DFT results

Within HSE06, Pt (I4/mmm) is found to have a theoretical bandgap energy of 0.00 eV. As measured, Pt (Fm-3m) has a band gap of 0 eV (a metal, no gap).